SnGe2SeTe2 [P3m1], (11-20) surface, 6.2 Å film / HSE / calculated bandgap: 0.61 eV
TiO2 (titanium oxide), thin film exposing the (100) face, thickness ≈ 9 Å / HSE / calculated bandgap: 3.91 eV
CdCl2-type NiCl2, two-dimensional structure, thickness of 3 layers / r²SCAN0 / calculated bandgap: 5.83 eV [observed: bulk NiCl2 (R-3m): band gap = 4.7 eV]
monoclinic SnBiSbTe4 [P21/m, No. 11] / rev-vdW-DF2 / calculated bandgap: 0.21 eV